Calculated properties

## monoclinic LiO12P4Tb in C2/c
r2SCAN results
remark: 4f moments left out
magnetic moment: 0.00 μ_B/atom

## AlCo$_6$Ga$_2$Ta$_3$ in Immm
r2SCAN results
average energy of a set of vacancies: 1.81 eV

## Pb$_{15}$PtS$_{32}$(100) in I4
r2SCAN results
surface energy per unit area: 0.38 J m-2

## Ag$_8$N$_{16}$NbP$_7$(101) in C2
r2SCAN results
surface energy per unit area: 1.64 J m-2

## SeS (selenium monosulfide) in P3$_2$21
r2SCAN results
magnetic moment: 0.00 μ_B/atom

## Cl$_4$HgLi$_2$ in Fd-3m
r2SCAN results
compression modulus: 33 GPa

## Co$_6$Fe$_5$Si in Immm
r2SCAN results
V/N: 11.3 Å3/atom

## RhS$_{14}$Ti$_3$V$_4$ in P3
r2SCAN results
V/N: 17.9 Å3/atom